rVV10 predicts that a neutral Mo-on-V antisite (next to 2 S and 4 Se) in MoVS3Se (space group Pmm2) (24-atom cell, from the pure elements) has a formation enthalpy of -0.03 eV.
r²SCAN+D3(BJ) predicts that the neutral H$_{\mathrm{i}}$ defect in WSTe (space group P$\bar{6}$m2, No. 187) (24-atom supercell, referenced to the pure elements) has a formation enthalpy of 0.37 eV.
PET-OMat-S (machine-learned potential) predicts that the neutral C$_{\mathrm{Ge}}$ defect (next to 2 Ge and 2 Si) in Ge$_3$Si$_2$C$_3$ (space group Fmm2, No. 42) (40-atom supercell, referenced to the pure elements) has a formation enthalpy of -0.89 eV.
MACE-MPA-0 (machine-learned potential) gives the neutral V$_{\mathrm{Ni}}$ defect (site 3 of 3) in Ni$_3$Cu (space group I4/mmm, No. 139) (Ni-rich limit, 32-atom supercell) a formation enthalpy of 1.38 eV.
r²SCAN predicts that a neutral Sn interstitial in Ba2AgZn3Sn4 (space group P-4m2) (30-atom cell, from the pure elements) has a formation enthalpy of 1.92 eV.
HSE gives a neutral N vacancy in TaNbCN (space group P63mc) (32-atom cell, from the pure elements) (remark: doubtful: it includes the strain energy of another functional's geometry) a formation enthalpy of 2.37 eV.
r²SCAN gives the neutral V$_{\mathrm{Fe}}$ defect in ordered ReO3-type FeZrF$_6$ (32-atom supercell, referenced to the pure elements) (remark: doubtful: the run may have ended in a false, metastable or unconverged electronic or spin state) a formation enthalpy of 1.90 eV.
r²SCAN predicts that the neutral Co$_{\mathrm{Al}}$ defect in Mn$_3$Co$_4$Al (space group I4/mmm, No. 139) (32-atom supercell, referenced to the pure elements) has a formation enthalpy of 0.85 eV.
PET-OMat-S (machine-learned potential) predicts that a neutral In vacancy (site 5 of 5) in In5GaP5As (space group Pmm2) (24-atom cell, from the pure elements) has a formation enthalpy of 3.04 eV.
HSE predicts that a neutral Ti-on-Al antisite (site 4 of 6) in TiNbW2Al12 (space group Pmmm) (32-atom cell, from the pure elements) (remark: doubtful: it includes the strain energy of another functional's geometry) has a formation enthalpy of 0.44 eV.
GGA-PBEsol predicts that the neutral H$_{\mathrm{i}}$ defect in La$_2$FeAlO$_6$ (space group R$\bar{3}$, No. 148) (40-atom supercell, referenced to the pure elements) (remark: not the ground state) has a formation enthalpy of 0.69 eV.
PET-OMAD-S (machine-learned potential) predicts that the neutral V$_{\mathrm{In}}$ defect (site 3 of 3) in In$_6$AlSb$_7$ (space group Imm2, No. 44) (28-atom supercell, referenced to the pure elements) has a formation enthalpy of 2.29 eV.
PET-OMat-S (machine-learned potential) gives the neutral N$_{\mathrm{i}}$ defect in Nb$_3$W$_3$Mo$_2$ (space group Immm, No. 71) (32-atom supercell, referenced to the pure elements) a formation enthalpy of -0.14 eV.
HSE gives the neutral V$_{\mathrm{S}}$ defect (site 8 of 8) in a sheet of HfZr$_2$TiS$_8$ (36-atom supercell, referenced to the pure elements) (remark: doubtful: it includes the strain energy of another functional's geometry) a formation enthalpy of 2.56 eV.
GAM predicts that the neutral V$_{\mathrm{Fe}}$ defect (site 2 of 3) in Fe$_5$Co$_6$Si (space group Immm, No. 71) (24-atom supercell, referenced to the pure elements) (remark: doubtful: it includes the strain energy of another functional's geometry) has a formation enthalpy of 3.14 eV.
GGA-PBEsol predicts that the neutral Sb$_{\mathrm{Ni}}$ defect in InNiSb (space group F$\bar{4}$3m, No. 216) (24-atom supercell, referenced to the pure elements) (remark: doubtful) has a formation enthalpy of 3.05 eV.
r²SCAN predicts that the neutral V$_{\mathrm{Yb}}$ defect in YbMgGe (space group Pnma, No. 62) (24-atom supercell, referenced to the pure elements) (remark: doubtful) has a formation enthalpy of 2.17 eV.
GGA-PBEsol gives the neutral Cu$_{\mathrm{Al}}$ defect in Ti$_2$Ir$_2$CoCuAl$_2$ (space group P$\bar{4}$m2, No. 115) (32-atom supercell, referenced to the pure elements) a formation enthalpy of 1.50 eV.
HSE predicts that the neutral V$_{\mathrm{Au}}$ defect in Sr$_2$IrAuIn$_4$ (space group Amm2, No. 38) (32-atom supercell, referenced to the pure elements) (remark: doubtful: it includes the strain energy of another functional's geometry) has a formation enthalpy of 1.58 eV.
GGA-PBEsol gives the neutral V$_{\mathrm{In}}$ defect (8-fold site) in Y$_3$In$_4$ (space group R$\bar{3}$, No. 148) (Y-rich limit, 28-atom supercell) a formation enthalpy of 0.42 eV.
LDA predicts that the neutral In$_{\mathrm{Ag}}$ defect in Sc$_4$Ag$_2$InAl (space group R$\bar{3}$m, No. 166) (32-atom supercell, referenced to the pure elements) (remark: doubtful: it includes the strain energy of another functional's geometry) has a formation enthalpy of -0.45 eV.
r²SCAN+D3(BJ)+SOC gives the neutral C$_{\mathrm{i}}$ defect in YRu$_2$GeC (space group Cmcm, No. 63) (30-atom supercell, referenced to the pure elements) (remark: doubtful: it includes the strain energy of another functional's geometry) a formation enthalpy of 1.54 eV.
PBEsol+D3 predicts that a neutral P vacancy (site 3 of 4) in Al4P3As (space group Amm2) (32-atom cell, from the pure elements) (remark: doubtful: it includes the strain energy of another functional's geometry) has a formation enthalpy of 4.18 eV.
GGA-PBEsol predicts that a neutral Ag-on-In antisite (next to 9 Ag and 3 In) in Ag5In4 (space group P-1) (36-atom cell, In-rich) has a formation enthalpy of -0.06 eV.